Relaxed structures from a DFT study of Ga on Si's site at the C core of the 30° Shockley partial in SiC (F-43m)

They can include metastable forms and reference structures, such as a clean host or a free molecule. Learned potentials proposed many of the starting structures, and made any amorphous part.

The defect in the dipole's cell (C288GaSi287, charge +1), relaxed in r2SCAN:
576
Lattice="16.4965 -15.1155 0.7512 15.6266 15.1155 -0.6638 0 0 12.3218" pbc="T T T"
C 9.607 7.234 -0.273
Si 20.334 5.353 -0.159
C 20.321 7.224 -0.171
Si 11.402 7.852 -0.193
Si 22.091 7.861 -0.229
C 11.419 9.756 -0.179
Si 13.264 2.819 -0.087
Si 18.608 2.833 -0.066
C 13.223 4.71 -0.141
C 18.572 4.713 -0.118
Si 14.999 5.335 -0.119
C 14.985 7.224 -0.134
Si 16.764 7.85 -0.129
C 16.769 9.735 -0.109
Si 13.218 10.369 -0.118
Si 18.548 10.362 -0.126
C 18.565 12.245 -0.078
C 13.259 12.266 -0.056
Si 11.66 0.288 0.036
Si 16.934 0.31 0.044
C 16.854 2.195 -0.045
Si 15.066 12.896 -0.032
C 15.181 -0.321 0.059
C 13.504 -2.838 0.171
Si 9.992 -2.241 0.222
Si 20.624 -2.198 0.198
C 22.517 -5.335 0.324
C 24.316 -2.767 0.348
Si 8.255 -4.811 0.365
Si 24.311 -4.699 0.396
C 8.277 -2.999 0.356
C 6.464 -5.397 0.45
Si 4.708 -2.233 0.546
Si 26.143 -2.184 0.637
C 4.71 -0.337 0.64
Si 3.036 0.32 0.73
C 31.667 -0.322 0.824
C 26.281 -0.279 0.912
Si 29.922 0.322 0.876
C 3.23 2.211 0.906
Si 5.061 2.814 0.97
Si 26.523 2.909 1.134
C 5.096 4.713 1.055
C 7.302 -0.537 1.235
C 26.545 4.769 1.165
Si 6.905 5.317 1.188
Si 8.707 7.865 1.242
C 8.766 2.256 1.286
C 24.748 2.352 1.262
C 10.533 4.716 1.327
Si 22.989 5.398 1.294
C 22.984 7.255 1.295
Si 10.543 2.812 1.376
Si 21.257 2.856 1.423
C 15.903 4.709 1.431
C 21.234 4.731 1.373
Si 12.311 5.336 1.38
Si 17.672 5.34 1.422
C 12.305 7.232 1.361
C 17.656 7.221 1.408
Si 14.091 7.851 1.402
Si 19.429 7.851 1.38
C 14.104 9.745 1.423
C 19.426 9.725 1.397
Si 15.892 10.369 1.44
C 23.086 -0.31 1.531
C 14.181 2.193 1.478
C 19.513 2.204 1.481
Si 15.945 2.823 1.482
C 15.929 12.26 1.497
Si 17.721 12.893 1.488
C 12.526 -0.327 1.629
C 17.846 -0.32 1.601
Ga 9.021 0.275 1.63
Si 14.274 0.307 1.592
Si 19.589 0.321 1.579
Si 24.719 0.535 1.589
C 14.396 -12.902 1.679
Si 16.189 -12.271 1.662
C 16.23 -10.383 1.725
Si 18.021 -9.757 1.739
Si 16.219 -4.72 1.742
C 16.175 -2.836 1.695
Si 12.605 -2.207 1.712
Si 17.939 -2.206 1.695
Si 12.695 -9.73 1.775
C 12.692 -7.857 1.795
C 18.032 -7.866 1.765
Si 14.467 -7.229 1.765
Si 19.82 -7.243 1.802
C 14.448 -5.348 1.755
C 19.811 -5.349 1.786
Si 10.888 -4.726 1.817
Si 21.595 -4.72 1.837
C 10.855 -2.853 1.786
C 21.557 -2.825 1.777
Si 7.354 -2.294 1.832
Si 23.329 -2.171 1.806
C 23.413 -7.882 1.92
Si 9.137 -7.24 1.895
C 9.126 -5.381 1.908
C 25.218 -5.33 1.967
Si 5.573 -4.766 2.007
C 5.581 -2.908 2.037
Si 27.024 -4.731 2.103
Si 5.796 0.263 2.09
C 27.061 -2.828 2.169
Si 28.884 -2.218 2.246
C 2.181 -0.328 2.266
Si 0.442 0.315 2.312
C 29.023 -0.32 2.391
Si 27.303 0.335 2.477
C 5.982 2.151 2.499
C 27.378 2.229 2.633
Si 25.663 5.396 2.729
Si 7.818 2.752 2.761
Si 23.885 2.96 2.833
C 7.804 4.681 2.772
C 23.878 4.803 2.819
Si 9.604 5.316 2.838
C 9.607 7.231 2.809
C 13.218 4.706 2.939
Si 20.337 5.356 2.921
C 14.985 7.224 2.946
C 20.324 7.23 2.91
Si 11.402 7.85 2.887
Si 22.094 7.872 2.853
C 11.419 9.752 2.903
C 11.477 2.18 2.965
C 16.858 2.197 3.036
C 22.166 2.228 2.959
Si 13.254 2.813 2.993
Si 18.612 2.834 3.014
C 18.575 4.715 2.964
Si 14.997 5.333 2.962
Si 16.766 7.851 2.952
C 16.774 9.74 2.972
Si 13.217 10.368 2.964
Si 18.558 10.367 2.953
C 13.258 12.264 3.029
C 18.596 12.257 3.002
C 15.199 -0.322 3.14
C 20.495 -0.311 3.146
Si 16.945 0.312 3.126
Si 22.219 0.341 3.074
Si 15.061 12.895 3.051
C 17.056 -12.905 3.19
Si 13.536 -12.258 3.241
Si 18.859 -12.277 3.205
Si 15.272 -2.206 3.224
Si 11.582 0.29 3.156
C 13.568 -10.375 3.297
C 18.904 -10.385 3.28
Si 20.705 -9.768 3.337
Si 15.352 -9.746 3.276
C 15.357 -7.861 3.3
Si 11.806 -7.229 3.348
Si 17.138 -7.235 3.302
C 11.789 -5.359 3.342
C 17.123 -5.348 3.291
Si 13.553 -4.72 3.296
Si 18.901 -4.723 3.309
C 13.515 -2.842 3.251
C 18.858 -2.833 3.259
Si 9.956 -2.223 3.339
Si 20.627 -2.2 3.278
C 9.856 -0.386 3.335
C 10.034 -7.864 3.408
C 20.721 -7.866 3.356
Si 22.516 -7.245 3.434
C 22.521 -5.329 3.403
C 24.331 -2.747 3.419
C 6.457 -5.377 3.534
Si 8.219 -4.727 3.451
Si 24.316 -4.688 3.47
C 8.181 -2.819 3.451
Si 4.77 -2.247 3.617
Si 26.179 -2.194 3.711
C 4.943 -0.354 3.705
Si 3.15 0.3 3.797
C 31.655 -0.324 3.914
C 26.424 -0.316 4.011
Si 29.921 0.32 3.962
Si 24.785 0.532 3.97
C 3.257 2.196 3.981
Si 5.077 2.803 4.039
C 5.102 4.707 4.13
Si 26.547 2.915 4.209
C 26.555 4.774 4.245
C 24.789 2.346 4.346
Si 6.904 5.318 4.268
Si 8.706 7.865 4.321
C 8.752 2.12 4.412
C 10.515 4.691 4.41
Si 22.991 5.399 4.376
C 12.3 7.222 4.442
C 22.985 7.255 4.378
Si 10.547 2.786 4.467
Si 21.261 2.859 4.495
C 15.904 4.71 4.511
C 21.236 4.733 4.454
Si 12.305 5.324 4.461
Si 17.673 5.341 4.502
C 17.656 7.223 4.489
Si 14.089 7.847 4.482
Si 19.429 7.852 4.461
C 14.102 9.741 4.504
C 19.427 9.728 4.481
Si 15.892 10.367 4.52
C 23.218 -0.269 4.646
C 14.184 2.194 4.555
C 19.518 2.206 4.563
Si 15.947 2.825 4.56
C 15.931 12.259 4.575
Si 17.724 12.894 4.561
Si 16.187 -12.268 4.742
C 12.556 -0.332 4.687
C 17.855 -0.318 4.69
Si 14.292 0.306 4.659
Si 19.599 0.324 4.664
C 14.396 -12.902 4.759
C 16.23 -10.38 4.806
Si 18.021 -9.752 4.82
C 18.033 -7.861 4.845
Si 14.47 -7.227 4.846
C 14.451 -5.347 4.838
Si 16.222 -4.719 4.824
C 16.18 -2.834 4.779
Si 12.614 -2.214 4.783
Si 17.944 -2.205 4.778
Si 8.954 0.249 4.844
Si 12.702 -9.727 4.854
C 12.696 -7.854 4.877
Si 19.823 -7.239 4.883
C 19.817 -5.342 4.866
Si 10.895 -4.741 4.89
Si 21.604 -4.712 4.915
C 10.868 -2.878 4.854
C 21.579 -2.809 4.855
Si 23.364 -2.156 4.886
C 23.413 -7.881 5.002
Si 9.138 -7.243 4.956
C 9.128 -5.385 4.954
C 25.217 -5.33 5.046
Si 5.575 -4.767 5.1
C 5.578 -2.903 5.148
Si 7.343 -2.296 5.1
Si 27.025 -4.739 5.185
C 27.064 -2.84 5.257
Si 28.886 -2.218 5.332
C 2.197 -0.325 5.313
Si 0.451 0.315 5.372
Si 5.727 0.286 5.359
C 29.023 -0.32 5.491
Si 27.302 0.344 5.538
C 5.955 2.175 5.598
C 7.346 -0.492 5.688
C 27.391 2.23 5.712
C 7.805 4.67 5.847
Si 25.665 5.4 5.804
Si 7.801 2.75 5.864
Si 23.893 2.929 5.883
C 23.889 4.779 5.897
Si 9.602 5.313 5.921
C 9.605 7.227 5.888
Si 22.092 7.862 5.936
C 11.5 2.181 6.047
C 22.17 2.239 6.038
C 13.221 4.709 6.02
C 18.574 4.714 6.044
Si 14.999 5.335 6.041
Si 20.336 5.354 6
C 14.984 7.223 6.027
C 20.322 7.226 5.991
Si 11.401 7.846 5.969
Si 16.764 7.85 6.032
C 11.419 9.748 5.986
Si 13.218 10.366 6.046
Si 18.549 10.363 6.035
Si 22.262 0.373 6.131
C 16.857 2.197 6.116
Si 13.268 2.82 6.072
Si 18.612 2.834 6.093
C 16.769 9.736 6.053
C 18.567 12.246 6.084
C 13.261 12.262 6.112
Si 15.068 12.895 6.133
C 15.192 -0.321 6.226
C 20.539 -0.306 6.226
Si 11.673 0.293 6.212
Si 16.944 0.312 6.209
C 17.06 -12.906 6.266
Si 13.545 -12.257 6.321
Si 18.864 -12.279 6.28
C 13.511 -2.84 6.335
C 18.87 -2.828 6.339
Si 15.271 -2.205 6.306
C 9.982 -0.368 6.309
C 13.572 -10.375 6.377
C 18.906 -10.386 6.355
Si 20.706 -9.772 6.413
Si 15.355 -9.745 6.356
C 15.36 -7.861 6.381
C 20.721 -7.869 6.436
Si 11.805 -7.229 6.43
Si 17.141 -7.233 6.382
C 11.784 -5.359 6.427
C 17.128 -5.345 6.371
Si 13.552 -4.72 6.378
Si 18.907 -4.72 6.389
Si 9.996 -2.255 6.4
Si 20.643 -2.197 6.356
C 10.027 -7.853 6.488
Si 22.515 -7.248 6.514
C 22.519 -5.332 6.484
Si 8.256 -4.813 6.527
C 8.276 -2.997 6.523
C 24.324 -2.761 6.504
C 6.465 -5.395 6.615
Si 24.312 -4.698 6.552
Si 4.709 -2.235 6.704
Si 26.156 -2.211 6.777
C 4.735 -0.34 6.811
Si 3.05 0.316 6.897
C 26.324 -0.303 7.023
C 31.674 -0.323 6.996
Si 29.93 0.32 7.039
C 3.234 2.208 7.068
Si 5.062 2.815 7.131
C 5.096 4.711 7.217
Si 26.557 2.911 7.274
C 26.55 4.765 7.32
C 7.368 -0.504 7.423
Si 24.767 0.517 7.356
C 24.782 2.309 7.421
Si 6.904 5.31 7.35
Si 8.706 7.86 7.403
C 8.783 2.142 7.477
Si 10.563 2.801 7.546
C 10.523 4.698 7.489
C 21.237 4.732 7.534
Si 12.31 5.328 7.543
Si 22.994 5.388 7.453
C 12.301 7.224 7.524
C 22.988 7.248 7.46
Si 19.43 7.854 7.541
C 14.183 2.193 7.639
C 19.52 2.206 7.641
Si 15.947 2.825 7.642
Si 21.258 2.861 7.576
C 15.903 4.71 7.591
Si 17.672 5.342 7.582
C 17.656 7.223 7.569
Si 14.089 7.848 7.564
C 14.102 9.741 7.586
C 19.429 9.73 7.558
Si 15.892 10.367 7.603
Si 9.004 0.262 7.745
Si 19.611 0.325 7.741
C 15.929 12.258 7.661
Si 17.721 12.893 7.651
C 14.401 -12.902 7.842
Si 16.192 -12.27 7.824
C 12.535 -0.329 7.789
C 17.866 -0.318 7.763
C 23.21 -0.283 7.771
Si 14.284 0.307 7.753
C 16.232 -10.382 7.887
Si 18.022 -9.755 7.9
Si 12.702 -9.731 7.932
C 18.034 -7.863 7.926
Si 14.471 -7.229 7.925
C 14.453 -5.349 7.916
C 19.816 -5.343 7.947
Si 16.224 -4.719 7.903
C 10.862 -2.86 7.949
C 16.184 -2.834 7.857
C 21.578 -2.812 7.939
Si 12.614 -2.212 7.874
Si 17.949 -2.204 7.856
C 12.696 -7.86 7.955
Si 19.822 -7.241 7.963
Si 10.893 -4.736 7.979
Si 21.602 -4.716 7.997
Si 7.362 -2.304 8.003
Si 23.363 -2.188 7.983
C 23.413 -7.888 8.081
Si 9.139 -7.244 8.056
C 9.128 -5.383 8.07
C 25.215 -5.334 8.128
Si 5.577 -4.762 8.169
C 5.589 -2.895 8.196
Si 27.021 -4.738 8.264
C 27.052 -2.828 8.33
Si 5.797 0.271 8.271
Si 28.876 -2.221 8.407
C 2.183 -0.328 8.429
Si 0.442 0.315 8.476
C 28.99 -0.319 8.553
Si 27.277 0.363 8.622
C 5.986 2.152 8.662
C 27.378 2.238 8.793
Si 7.82 2.736 8.945
C 7.811 4.663 8.926
Si 25.668 5.388 8.886
Si 23.872 2.923 8.987
C 23.891 4.767 8.976
Si 9.604 5.311 9.003
C 9.606 7.226 8.969
Si 11.4 7.848 9.05
Si 22.094 7.871 9.013
C 11.483 2.18 9.129
C 22.158 2.232 9.121
C 13.218 4.705 9.101
C 18.574 4.716 9.122
Si 14.998 5.334 9.123
Si 20.336 5.357 9.081
C 14.985 7.223 9.108
C 20.323 7.231 9.07
Si 16.766 7.851 9.113
C 16.775 9.739 9.133
C 11.415 9.754 9.066
Si 13.214 10.367 9.126
Si 18.558 10.368 9.115
C 16.858 2.197 9.194
Si 13.262 2.814 9.157
Si 18.611 2.836 9.172
C 13.25 12.265 9.191
C 18.597 12.257 9.163
Si 15.055 12.894 9.213
C 15.206 -0.322 9.296
C 20.523 -0.31 9.309
Si 11.584 0.295 9.301
Si 16.949 0.312 9.282
Si 22.237 0.369 9.252
C 17.056 -12.905 9.354
Si 13.544 -12.255 9.402
Si 18.859 -12.277 9.368
C 18.904 -10.385 9.441
Si 15.353 -9.745 9.437
C 13.52 -2.845 9.41
C 18.866 -2.83 9.42
Si 15.275 -2.207 9.383
Si 20.636 -2.201 9.442
C 9.789 -0.345 9.376
C 13.568 -10.374 9.458
Si 20.703 -9.768 9.498
C 15.357 -7.861 9.462
C 20.719 -7.867 9.516
Si 11.807 -7.236 9.507
Si 17.139 -7.234 9.463
C 11.792 -5.368 9.501
C 17.125 -5.346 9.452
Si 13.556 -4.724 9.456
Si 18.904 -4.722 9.471
Si 9.948 -2.22 9.482
C 10.034 -7.873 9.567
Si 22.513 -7.248 9.593
C 22.517 -5.334 9.565
Si 8.22 -4.732 9.614
Si 24.31 -4.704 9.636
C 8.181 -2.823 9.613
C 24.317 -2.768 9.591
C 6.457 -5.377 9.694
Si 4.768 -2.243 9.783
Si 26.147 -2.211 9.863
C 4.937 -0.35 9.867
Si 3.145 0.301 9.959
C 26.295 -0.297 10.101
C 31.636 -0.323 10.072
Si 29.898 0.324 10.122
C 3.256 2.197 10.142
Si 5.076 2.806 10.207
C 5.102 4.709 10.288
Si 26.548 2.912 10.37
C 26.546 4.766 10.407
Si 6.905 5.319 10.425
Si 24.751 0.519 10.525
C 24.772 2.312 10.515
Si 22.989 5.39 10.534
C 22.985 7.248 10.532
Si 8.706 7.864 10.483
C 8.749 2.126 10.576
Si 10.547 2.787 10.636
C 10.516 4.691 10.572
C 21.233 4.731 10.613
Si 12.306 5.324 10.624
C 12.3 7.223 10.603
C 17.656 7.222 10.649
Si 14.089 7.847 10.643
Si 19.429 7.852 10.622
C 19.426 9.726 10.642
C 14.185 2.194 10.716
C 19.51 2.204 10.72
Si 15.948 2.824 10.721
Si 21.249 2.859 10.666
C 15.904 4.71 10.671
Si 17.672 5.34 10.662
C 14.102 9.741 10.663
Si 15.892 10.367 10.681
C 15.929 12.258 10.733
Si 17.721 12.895 10.722
C 12.552 -0.33 10.826
C 17.847 -0.32 10.841
C 23.183 -0.287 10.845
Si 14.288 0.306 10.809
Si 19.588 0.322 10.824
C 14.389 -12.901 10.923
Si 16.185 -12.268 10.905
C 16.177 -2.836 10.939
Si 12.61 -2.214 10.937
Si 17.94 -2.206 10.937
C 16.228 -10.381 10.968
Si 18.019 -9.753 10.981
Si 12.699 -9.73 11.017
C 12.692 -7.858 11.039
C 18.031 -7.862 11.006
Si 14.468 -7.229 11.008
Si 19.821 -7.241 11.044
C 14.449 -5.349 10.999
C 19.814 -5.344 11.028
Si 10.893 -4.74 11.041
Si 16.221 -4.72 10.985
C 10.864 -2.876 10.993
C 21.571 -2.815 11.022
Si 8.935 0.249 11.001
Si 9.137 -7.247 11.116
C 9.128 -5.39 11.113
Si 21.599 -4.718 11.08
Si 23.354 -2.186 11.071
C 23.412 -7.882 11.156
C 25.215 -5.332 11.209
Si 5.573 -4.767 11.261
Si 27.018 -4.73 11.347
C 5.574 -2.905 11.309
Si 7.336 -2.294 11.265
C 27.045 -2.817 11.416
Si 28.87 -2.217 11.49
C 2.184 -0.325 11.468
Si 0.442 0.316 11.527
Si 5.719 0.288 11.522
C 28.973 -0.315 11.64
Si 27.25 0.364 11.75
C 7.326 -0.5 11.843
C 5.954 2.18 11.758
C 27.371 2.239 11.882
Si 7.806 2.774 12.036
C 7.8 4.692 11.996
Si 25.658 5.397 11.972
Si 23.864 2.931 12.086
C 23.879 4.781 12.053
Si 9.603 5.32 12.084
C 11.498 2.183 12.207
C 22.148 2.226 12.197
Si 22.213 0.35 12.333
C 17.057 -12.905 12.426
Si 18.861 -12.277 12.441
C 10.009 -0.401 12.365
C 20.49 -0.309 12.373
Si 13.536 -12.256 12.487
C 13.567 -10.375 12.54
C 18.905 -10.385 12.515
Si 15.351 -9.747 12.519
C 15.356 -7.862 12.542
Si 17.138 -7.236 12.544
C 17.123 -5.349 12.533
Si 13.547 -4.718 12.538
C 18.857 -2.834 12.499
Si 15.264 -2.206 12.465
Si 20.706 -9.773 12.574
C 10.024 -7.855 12.649
C 20.721 -7.87 12.596
Si 11.8 -7.227 12.591
C 11.779 -5.354 12.584
Si 18.901 -4.724 12.552
Si 22.515 -7.249 12.674
